Co2 Ga3 V1 [P4/mmm] was studied in r2SCAN, where its D(E) averaged from about 0.4 eV below to about 0.4 eV above E<sub>F</sub> equals 0.569 states/eV per atom.
Within LDA, V substituting for Nb in TaNbC [P3m1] (11.1% V) is found to have a D(E) averaged from about 0.4 eV below to about 0.4 eV above E<sub>F</sub> of 0.418 states/eV per atom.
Ni<sub>Fe</sub> in Co1 Fe1 Ge2 Sc1 [I-4m2] (1 of 5 replaced) was studied in BEEF-vdW, where its D(E) averaged from about 0.4 eV below to about 0.4 eV above E<sub>F</sub> equals 0.711 states/eV per atom.
Within HISS, O<sub>C</sub> (site 1 of 2) in C1 N2 Nb2 Ta1 [P3m1] (1 of 8 replaced) is found to have a D(E) averaged from about 0.4 eV below to about 0.4 eV above E<sub>F</sub> of 0.217 states/eV per atom.
Neutral Ta<sub>Hf</sub> in Hf1 Nb2 Ta2 [R-3m] (35-atom supercell) was studied in optB88-vdW, where its D(E) averaged from about 0.4 eV below to about 0.4 eV above E<sub>F</sub> equals 1.373 states/eV per atom.
A neutral H interstitial in Pd2P [P31m] (27-atom cell) was studied in AM05, where its D(E) averaged from about 0.4 eV below to about 0.4 eV above E<sub>F</sub> equals 0.457 states/eV per atom.
Within PBEsol, Pt substituting for Au in Sr4AuZn3 [Pmm2] (1 in 4) is found to have a D(E) averaged from about 0.4 eV below to about 0.4 eV above E<sub>F</sub> of 0.754 states/eV per atom.
P substituting for N in Sc3SnN2 [P63/mmc] (1 in 12) was studied in r2SCAN, where its D(E) averaged from about 0.4 eV below to about 0.4 eV above E<sub>F</sub> equals 0.248 states/eV per atom.
Zn<sub>Al</sub> in B20 PdAl (1 of 16 replaced) was studied in r2SCAN, where its D(E) averaged from about 0.4 eV below to about 0.4 eV above E<sub>F</sub> equals 0.290 states/eV per atom.
Within SG4, Cu1 Mg5 Pd2 [Pbam] is found to have a D(E) averaged from about 0.4 eV below to about 0.4 eV above E<sub>F</sub> of 0.336 states/eV per atom.
Within r2SCAN, Mo2 Nb1 Se8 V1 [Pmm2] is found to have a D(E) averaged from about 0.4 eV below to about 0.4 eV above E<sub>F</sub> of 0.406 states/eV per atom, a spin polarisation in the vicinity of the Fermi level of -19.99 % and a largest atomic spin magnetic moment of 0.901 μB.
In<sub>Cu</sub> (4-fold site) in Cu4 O3 [I4<sub>1</sub>/amd] (1 of 16 replaced) was studied in r2SCAN, where its D(E) averaged from about 0.4 eV below to about 0.4 eV above E<sub>F</sub> equals 0.165 states/eV per atom, its spin polarisation in the vicinity of the Fermi level equals -82.07 %, its total spin magnetic moment of the cell equals 6 μB and its largest atomic spin magnetic moment equals 0.570 μB.
Al12 Nb2 Ti1 W1 [Cmm2] was studied in HSEsol, where its D(E) averaged from about 0.4 eV below to about 0.4 eV above E<sub>F</sub> equals 0.140 states/eV per atom.
A neutral In vacancy in Au2Zn2In [I4/mmm] (25-atom cell) was studied in HSE06, where its D(E) averaged from about 0.4 eV below to about 0.4 eV above E<sub>F</sub> equals 0.264 states/eV per atom.
Ag2GeSbS4 [Pmn21] was studied in PBEsol, where its D(E) averaged from about 0.4 eV below to about 0.4 eV above E<sub>F</sub> equals 0.212 states/eV per atom.
Sn<sub>Sb</sub> in Ga1 Hf5 Sb3 [P6<sub>3</sub>/mcm] (1 of 12 replaced) was studied in HSEsol, where its D(E) averaged from about 0.4 eV below to about 0.4 eV above E<sub>F</sub> equals 0.313 states/eV per atom.
Neutral Al<sub>Co</sub> (next to 12 Co) in Al1 Co7 [Fm-3m] (32-atom supercell) was studied in HSE06 (remark: doubtful: the cells may be in different spin or electronic states, so their differences needn't come from the stated change), where its D(E) averaged from about 0.4 eV below to about 0.4 eV above E<sub>F</sub> equals 0.265 states/eV per atom, its spin polarisation in the vicinity of the Fermi level equals -11.41 %, its total spin magnetic moment of the cell equals 43.15 μB and its largest atomic spin magnetic moment equals 1.757 μB.
Within PBEsol, Ag3 Cu1 Pd6 Sr2 [P-6m2] is found to have a D(E) averaged from about 0.4 eV below to about 0.4 eV above E<sub>F</sub> of 0.425 states/eV per atom and an energy of mixing ΔE<sub>mix</sub> (reference states: SrPd<sub>3</sub>Cu<sub>2</sub> and SrPd<sub>3</sub>Ag<sub>2</sub>, both in space group P6/mmm) of 11.89 meV atom⁻¹.
A neutral Mg vacancy in MgYScAl [F-43m] (32-atom cell) was studied in PBEsol, where its D(E) averaged from about 0.4 eV below to about 0.4 eV above E<sub>F</sub> equals 0.724 states/eV per atom.
A neutral I vacancy (site 1 of 2) in LaI2 [Cm] (36-atom cell) was studied in rVV10, where its D(E) averaged from about 0.4 eV below to about 0.4 eV above E<sub>F</sub> equals 0.897 states/eV per atom.
Neutral Mg<sub>Zn</sub> in Mg8 Sr1 Zn4 [C2/m] (26-atom supercell) was studied in PBEsol (remark: doubtful), where its D(E) averaged from about 0.4 eV below to about 0.4 eV above E<sub>F</sub> equals 0.386 states/eV per atom.
Within LDA, a neutral Cu vacancy (site 3 of 3) in Mg2ScCu9 [C2/m] (36-atom cell) is found to have a D(E) averaged from about 0.4 eV below to about 0.4 eV above E<sub>F</sub> of 0.459 states/eV per atom.
Within PBEsol, La substituting for Ce in CeNi2 [Fd-3m] (1 in 8) is found to have a D(E) averaged from about 0.4 eV below to about 0.4 eV above E<sub>F</sub> of 2.004 states/eV per atom.
Within r2SCAN, C1 Ge1 Si2 [Pmn2<sub>1</sub>] is found to have a D(E) averaged from about 0.4 eV below to about 0.4 eV above E<sub>F</sub> of 0.068 states/eV per atom and an energy of mixing ΔE<sub>mix</sub> (reference states: CSi<sub>3</sub> and CGe<sub>3</sub>, both in space group Pmmn) of 5.886 meV atom⁻¹.